{"formula": "SnSiGe2", "sg": "P-4m2", "case": "-1.5% biaxial strain in the (001) plane", "xc": "r²SCAN", "lattice parameter along the a axis [angstrom]": 4.049, "cell parameter along the c axis [angstrom]": 5.922, "ρ [g cm⁻³]": 4.995, "mean nearest-neighbor separation [angstrom]": 2.468, "shortest Si–neighbor distance in the first coordination shell [angstrom]": 2.426, "first-shell Si bond distance (max.) [angstrom]": 2.426}
{"formula": "Zr2W3Al", "sg": "R-3m", "xc": "SevenNet-0 (machine-learned potential)", "K0 [GPa]": 190}